When Sr2CaHf2O7 (I4mm, #107) is calculated with vdW-DF-cx, the conduction-band effective mass is 0.50 m_0.

When Ge3N4 (germanium nitride) (Fd-3m, #227) (on the lattice of Si3N4) is calculated with LDA, the conduction-band effective mass is 0.37 m_0.

We ran GFN1-xTB (tight binding) on 4H-silicon carbide and found that its conduction-band effective mass is 0.54 m_0. Experimentally, it has an electron mass of 0.36 m_e (4H, conductivity).

When Ba2TiSnO6 (Fm-3m, #225) is calculated with mBJ, the conduction-band effective mass is 0.49 m_0.